The point defect In_Ti in TiCoSi (#189) (1 in 9) was studied in rev-vdW-DF2 (remark: doubtful: the average over energy may be far from the value at the Fermi level itself, and can even change the other way), where its DOS near EF (about ±0.4 eV) equals 0.743 states/eV per atom. Within r²SCAN, the neutral point defect Fe_V in V₂FePt₆ (#189) (27-atom cell) (remark: not the ground state; doubtful) is found to have a DOS near EF (about ±0.4 eV) of 0.697 states/eV per atom, an electron spin polarization in an energy window around EF of -21.35 %, a total spin magnetic moment of the cell of 10.11 μB and a largest on-site spin moment of 3.224 μB. The neutral point defect V_Zr (13-fold site) in Zr₆RuTe₂ (#157) (27-atom cell) was studied in HSE, where its DOS near EF (about ±0.4 eV) equals 0.634 states/eV per atom. The neutral point defect V_Ni (6-fold site) in La₂Ni₃Ga₂ (#11) (28-atom cell) was studied in HISS, where its DOS near EF (about ±0.4 eV) equals 0.429 states/eV per atom.